* MgFeRhO<sub>4</sub> (P4<sub>1</sub>22, tetragonal), at 300 K: r2SCAN+U frequency below which heat is carried in 100 nm grains (50%) 91 cm-1, frequency below which heat is carried in 100 nm grains (90%) 177 cm-1
* Er<sub>3</sub>O<sub>2</sub>F<sub>5</sub> (Pnma, orthorhombic), at 300 K: r2SCAN frequency below which heat is carried in 100 nm grains (50%) 65 cm-1, frequency below which heat is carried in 100 nm grains (90%) 185 cm-1